Calculated properties

Compound	Space group	System	Functional	Remark	Overall reaction energy per atom removed [eV]
Cl-terminated m-HfO$_2$($\bar{1}$11) (9.2 Cl nm⁻²)	-	reaction Hf* + 4 Cl* + 2 Hhfac(g) → Hf vacancy + HfCl2(hfac)2(g) + 2 HCl(g) at a top Hf atom (originally bonded to 4 O and 3 Cl), lateral cell area of 1.31 nm²	r2SCAN+rVV10	this method missed its lab check on which materials etch; includes the strain of a crowded layer; may include a rearrangement of the surface	0.66
AlF$_3$ bulk	R-3c	etch reaction AlF3(s) + 2 Hacac(g) → AlF(acac)2(g) + 2 HF(g)	RPBE//r2SCAN+rVV10	only r2SCAN+rVV10 has a lab check's verdict	1.30